According to at 10600 nm, r²SCAN carried to HSE06's gap by Miller's rule, Ag2Ga2TeSe3 in C2 (wavelength: 10600) has a largest effective nonlinear optical coefficient d_eff under phase matching at 10600 nm of 48.52 pm/V, a NLO FOM d²/n³ (phase-matched, 10600 nm) of 115.91 pm²/V², a powder SHG coefficient at 10600 nm of 43.12 pm/V and a maximum second-order NLO coefficient d with the second harmonic co-polarized with the 10600 nm pump of 70.09 pm/V.